First-principles data

Q: What does HSE (33% exact exchange) defect energies in mass action give for GaAs with 10^17.8 beryllium dopant atoms per cubic centimetre, synthesized at 600 °C with the anion share set to 0.6 (remark: an upper limit)?
A: The log₁₀(compensating charge density/cm⁻³) is 12.